First-principles data

Task: estimate the r2SCAN+rVV10 result for 1,3-dimethylimidazol-2-ylidene adsorbed on amorphous Al2O3 surface bearing 7.2 OH groups per nm² (1.11 nm² supercell) (remark: one patch of a glass that a learned potential made; the slab has a lower form).
Answer: shortest distance from the molecule's C to the surface's Al 2.09 Å and net Bader charge of the adsorbed molecule 0.04 e